GFN1-xTB (tight binding) gives titanium tin platinum sulfide (Ti2SnPtS8) (space group P3m1) (remark: doubtful: it relaxed to a cell whose proportions differ from the given one's by over 8%; without LO-TO splitting) a highest zone-center phonon of 359 cm⁻¹.

EAM (force field) predicts that Ni2AgAl3 (space group P3m1) (remark: doubtful: it relaxed to a cell whose proportions differ from the given one's by over 8%; without LO-TO splitting) has a highest zone-center phonon of 295 cm⁻¹.

SevenNet-l3i5 (machine-learned potential) gives lead tin magnesium telluride (Pb2SnMgTe4) (space group C2/m) (remark: without LO-TO splitting) a highest zone-center phonon of 167 cm⁻¹.

SevenNet-l3i5 (machine-learned potential) predicts that ruthenium niobium chromium nitride (RuNb3CrN5) (space group Imm2) (remark: without LO-TO splitting) has a highest zone-center phonon of 533 cm⁻¹.